zinc-blende SiC, defect pair of carbon-site nitrogen and a carbon vacancy (N(C)–V(C)), 3C polytype, charge -1, Cs symmetry, atom: the defect's N, with 3 Si as neighbours by r2SCAN -> Einstein frequency along the stiffest axis (all other atoms fixed) 714 cm⁻¹, Einstein wavenumber along the intermediate principal axis (all other atoms fixed) 708 cm⁻¹, Einstein wavenumber along the softest principal axis (all other atoms fixed) 455 cm⁻¹
gas-phase dissociative ionization e⁻ + Co(EtCp)H → CoH + EtCp⁺ + 2 e⁻ by CCSD(T)//ωB97X-D3(BJ) (remark: not checked against measurements; spin-contaminated; a ground state's spin is unsure) -> thermodynamic threshold energy at 0 K 11.66 eV
amorphous Si-O-C network in which 9% of the atoms are C and none are H (model stoichiometry Si42C10O64), reaction Si-O + H2S → Si-SH + H-O of one molecule with one Si-O bond, one bond chosen as representative, 1.63 Å long, coordination 4 O at the attacked Si and 2 Si at the leaving O, angle at that O 134° by r2SCAN on r2SCAN+rVV10 geometries (remark: the same calculation in r2SCAN+rVV10 missed its lab check on reaction energies; the glass is a bond-switching model) -> net reaction energy E_rxn (reference: molecule in vacuum and empty glass matrix, negative values favorable) 1.90 eV
β-Si3N4(0001) with 6.0 NH2 and 6.0 NH per nm², N atom (in a molecule with no bond to the surface; bonded to 2 H and C; accepting an H bond from N, donating 2 H bonds to N) of intact adsorbed (3-aminopropyl)triethoxysilane, coverage 0.67 per nm² by r2SCAN on r2SCAN+rVV10 geometries -> ground-state Bader charge of N -1.23 e, N Bader charge (core-hole state, incl. hole charge) -1.24 e, ΔN_Bader of the adsorbate (core-hole state minus ground state, overestimates charge transfer) 0.14